DFT results

formula, symmetry, case, functional, remark, result
Pt₃Sn₄ intermetallic, C2/m, -, r²SCAN, -, average DOS within approximately ±0.4 eV of the Fermi level 0.320 states/eV per atom; highest Γ-point phonon frequency of the simulation cell 200.0 cm-1
MnGaSn intermetallic, I4mm, "(001) biaxial strain, ε = +0.5%", r²SCAN, -, average DOS within approximately ±0.4 eV of the Fermi level 0.514 states/eV per atom; highest Γ-point phonon frequency of the simulation cell 176.0 cm-1; largest on-site spin moment 3.928 μB
PdAuO2, P2/m, -, PBEsol, -, average DOS within approximately ±0.4 eV of the Fermi level 0.319 states/eV per atom; highest Γ-point phonon frequency of the simulation cell 584.7 cm-1
Ag₄CuAu₃As₄ (silver copper gold arsenide), I4̄2m, -, r²SCAN, -, average DOS within approximately ±0.4 eV of the Fermi level 0.360 states/eV per atom; C11 99.83 GPa; C12 83.64 GPa; C13 87.51 GPa; C33 155.9 GPa; C44 -3.67 GPa
NbW₃Se₇Te, P3m1, -, HSE06+D3(BJ), -, average DOS within approximately ±0.4 eV of the Fermi level 0.196 states/eV per atom
CrCu₂ScN (chromium copper scandium nitride), P4/mmm, -, r2SCAN+SOC, -, average DOS within approximately ±0.4 eV of the Fermi level 0.611 states/eV per atom; magnitude of the largest atomic orbital magnetic moment 0.015 μB
PdAlSn, F-43m, -, HSE03, -, average DOS within approximately ±0.4 eV of the Fermi level 0.283 states/eV per atom
VCuAl intermetallic, P4/nmm, -, LDA, -, average DOS within approximately ±0.4 eV of the Fermi level 0.594 states/eV per atom
NbReMo₂Se₈ (niobium rhenium molybdenum selenide), Pmm2, "ε_biax = +3% in the (010) plane, all other strains zero", r2SCAN+rVV10, -, average DOS within approximately ±0.4 eV of the Fermi level 0.398 states/eV per atom; strain energy 23.05 meV per atom; mean in-plane normal stress in the tension-positive convention 5.693 GPa
In₄Te₃N, Pm3̄m, -, WC, -, average DOS within approximately ±0.4 eV of the Fermi level 0.422 states/eV per atom
Ca2Zn4B4ON, Cmmm, -, HSE06, -, average DOS within approximately ±0.4 eV of the Fermi level 0.198 states/eV per atom
Ta₃Pt₂ intermetallic, Fmmm, -, r²SCAN, -, average DOS within approximately ±0.4 eV of the Fermi level 0.722 states/eV per atom; highest Γ-point phonon frequency of the simulation cell 176.3 cm-1
NbMoCr2C2, P4mm, -, TPSS, -, average DOS within approximately ±0.4 eV of the Fermi level 0.660 states/eV per atom
W₂Mo₄CoRu₃ intermetallic, Amm2, -, r2SCAN+rVV10, -, average DOS within approximately ±0.4 eV of the Fermi level 0.744 states/eV per atom; spin polarization ratio near the Fermi energy -17.71 %; largest on-site spin moment 1.923 μB
Ti2CrMo3, R-3m, -, PBEsol, -, average DOS within approximately ±0.4 eV of the Fermi level 0.701 states/eV per atom; polycrystalline shear modulus in the Voigt-Reuss-Hill approximation 67.77 GPa; Hill Young's modulus EH 183.4 GPa; highest Γ-point phonon frequency of the simulation cell 384.7 cm-1; energy relative to the composition-weighted average of TiCr₂ and TiMo₂ in their Fd3̄m forms 17.11 meV per atom; Voigt-Reuss-Hill Poisson ratio ν_VRH 0.353
LaCo₃Cu₂ intermetallic, P6/mmm, -, HSE06, "doubtful: the average over energy may be far from the value at the Fermi level itself, and can even change the other way", average DOS within approximately ±0.4 eV of the Fermi level 0.282 states/eV per atom